Calculated properties

At the HSEsol level, a two-dimensional (2D) nanosheet of SnSSe (remark: doubtful) shows a CBM depth below vacuum of 5.30 eV.
According to PBEsol, YInSnMoS8 (space group I-4m2, tetragonal) (under 3 GPa) has a (V − V0)/V0 of -4.366 %.
According to r2SCAN, WRuN (space group P4/nmm, tetragonal) (uniaxially strained by +2.4% along [100]) has a calculated band gap of 0.00 eV.
According to PET-OMAD-S (machine-learned potential), TaNbN2 (space group P-6m2) (-1% uniaxial strain along [0001]) has a volume of 10.6 Å³ per atom.
According to MACE-MPA-0 (machine-learned potential), ZrTiGe2 (space group Pmma, orthorhombic) (biaxially strained by -1% in the (001) plane) (remark: doubtful) has an E_strained − E_unstrained of 3.514 meV atom⁻¹ and an average in-plane stress (tensile positive) of -3.256 GPa.
At the PET-OMat-S (machine-learned potential) level, ScNbO4 (space group Cmmm) (+1.2% shear strain between [100] and [001]) shows an E_strained − E_unstrained of 0.661 meV atom⁻¹ and a shearing stress of 1.422 GPa.
As measured, ZnO (P63mc) has a band gap of 3.2 eV (bulk). According to r2SCAN, ZnO (zinc oxide) (space group P4/mmm, tetragonal) (remark: doubtful: the gap is so narrow that the bands may be crossed or inverted) has a calculated minimum direct band gap of 2.803 eV.
According to BLYP, LiIn2Sn (space group Fm-3m, cubic) (remark: doubtful: the cell is unstable against strain in DFT) has a C11 of 16.37 GPa, a C12 of 26.65 GPa and a C44 of -2.81 GPa.